DFT results

According to r2SCAN+rVV10, a FeNi(101) [P4/mmm]/Y₆WO₁₂(101̄1) [R3̄] stack has a minimum atom–atom distance between film and substrate of 1.96 Å and an interface dipole potential step ΔV of 1.33 eV.

According to r2SCAN+rVV10, Fm-3m LaS(100) on P4/nmm LaCuOSe(102) (remark: this method failed a lab check: work of separation) has a work of separation W_sep of 1.10 J m-2.

At the r2SCAN+rVV10 with HSE06 band edges level, Pmmn RuB2(110) on P-3m1 SrZn2As2(10-11) (remark: this method failed a lab check: a barrier's change between two metals on one substrate) shows a Schottky barrier Φ_n of 0.662 eV and a Schottky barrier Φ_p of 0.425 eV.

At the r2SCAN level, Ti₂SbP in #194 shows a lattice mismatch strain on 4H-SiC(0001) (best symmetry-preserving match) of 2.4 %, a minimum coincidence cell area A_min on 4H-SiC(0001) for a misfit of at most 2% of 107 Å², a lattice mismatch strain on 4H-SiC(0001) (best simple match that preserves symmetry) of 15.4 % and an in-plane strain for the closest simple match to a 4H-SiC(0001) substrate of 15.4 %.

According to r2SCAN, Mo on Ga2AsSb(110) has an interfacial energy of 1.33 J m-2.

According to dielectric-dependent PBE0, a-Sc₀.₇Si₀.₃O₁.₆₅ deposited on GaN (remark: a learned potential made the glass) has a theoretical E_g,ins of 6.84 eV.

According to r2SCAN, Mn₃Co₄Ga in #139 has a highest magnetic moment on any atom of 3.12 μB, a volume magnetization μ_0M of 1.55 T and an absolute DOS spin polarization at E_F of 72 %.

At the r2SCAN+rVV10 with HSE06 band edges level, 4H SiC(101̄0) deposited on MgRh₂O₄(111) [Fd3̄m] shows a valence band discontinuity ΔE_v (positive if higher in the film) of 1.13 eV and a conduction band discontinuity ΔE_c (positive if higher in the film) of 1.15 eV.